Calculated properties

* TlNa$_{2}$AgO$_{2}$ (space group I4/mmm, No. 139): MACE-MPA-0 (machine-learned potential) bulk modulus B$_{0}$ 38 GPa
* chalcopyrite AgAlSe$_{2}$ (space group I-42d, No. 122): MACE-MPA-0 (machine-learned potential) bulk modulus B$_{0}$ 51 GPa
* VAu$_{5}$As (space group P4/mmm, No. 123): PBEsol (remark: not the ground state) bulk modulus B$_{0}$ 132 GPa
* Ag$_{4}$HgGe$_{2}$Te$_{7}$ (space group Cc, No. 9): MACE-MPA-0+D3(BJ) (machine-learned potential) bulk modulus B$_{0}$ 35 GPa
* ordered Mg$_{0.5}$Cd$_{0.5}$Te (space group P4/mmm, No. 123): MACE-MPA-0 (machine-learned potential) bulk modulus B$_{0}$ 44 GPa
* RbIn$_{3}$I$_{4}$ (space group Cmmm, No. 65): r2SCAN bulk modulus B$_{0}$ 15 GPa
* Co2WAl3 (space group P-4m2): PBEsol bulk modulus B$_{0}$ 154 GPa
* Ni$_{9}$ZnSb$_{2}$ (space group P4/mmm, No. 123): r2SCAN bulk modulus B$_{0}$ 188 GPa